First-principles data

With a collision-limit estimate on PBE0-D3(BJ), we obtain for the gas-phase reaction Se(hmds)2 → Se(hmds) + hmds (hmds: bis(trimethylsilyl)amido) (remark: not checked against measurements) a log10 of the upper-bound first-order rate constant (s⁻¹) in the high-pressure limit at 200 °C of -2.7, a log10 of the upper-bound first-order rate constant (s⁻¹) in the high-pressure limit at 300 °C of 1.7 and a log10 of the upper-bound first-order rate constant (s⁻¹) in the high-pressure limit at 400 °C of 4.8.